Simulation summary

Formula, Symmetry, Case, Method, Remark, Result
ScInO₃, "R3̄, #148", -, PBE, -, hole effective mass (harmonic mean over directions) 1.894 m_e
Sc2AlN3, P21/m, -, r²SCAN+D3(BJ)-ATM, -, hole effective mass (harmonic mean over directions) 0.438 m_e
YScTa₂O₈, "P2, #3", -, TPSS, doubtful, hole effective mass (harmonic mean over directions) 2.855 m_e
thallous oxide, "R3̄m, #166", "nanosheet, 4-layer", LDA (VWN), -, hole effective mass (harmonic mean over directions) 0.197 m_e
Y6TaNbO14, C2/m, -, r2SCAN, -, hole effective mass (harmonic mean over directions) 1.786 m_e
Ga₂Al₃PAs₄, "I4̄m2, #119", -, PBE, -, hole effective mass (harmonic mean over directions) 0.207 m_e
Gd₄Lu₃ScO₁₂, "P1̄, #2", -, PBE, doubtful, hole effective mass (harmonic mean over directions) 1.141 m_e
Li2Zn2AsP, P-4m2, -, SCAN, -, hole effective mass (harmonic mean over directions) 0.199 m_e; formation energy referenced to the F4̄3m phases of LiZnP and LiZnAs 4.641 meV per atom
ZrGe₂SiO₈, "Pm, #6", -, TASK, -, hole effective mass (harmonic mean over directions) 1.612 m_e
AlInGa₄N₆, "Cmm2, #35", -, rVV10, doubtful, hole effective mass (harmonic mean over directions) 0.998 m_e
In₃AlB₂P₃Sb₃, "P31m, #157", -, PBEsol, -, hole effective mass (harmonic mean over directions) 0.174 m_e; formation energy referenced to the P3m1 phases of InAlPSb and InBPSb -15.84 meV per atom
CsRbSnI₆, "F4̄3m, #216", -, BLYP, doubtful: the gap is so narrow that the bands may be inverted, hole effective mass (harmonic mean over directions) 1.226 m_e
Zr₄S₆TeSe, -, nanosheet, PBEsol, doubtful: the gap is so narrow that the bands may be inverted, hole effective mass (harmonic mean over directions) 0.158 m_e
Sc₂Si₃N₄O₃, "P4̄2₁m, #113", -, PBEsol, -, hole effective mass (harmonic mean over directions) 1.862 m_e
SnGeS₄, -, nanosheet, PBEsol, -, hole effective mass (harmonic mean over directions) 0.496 m_e
2H-tungsten telluride, -, "nanosheet, 2-layer", LDA, -, hole effective mass (harmonic mean over directions) 0.402 m_e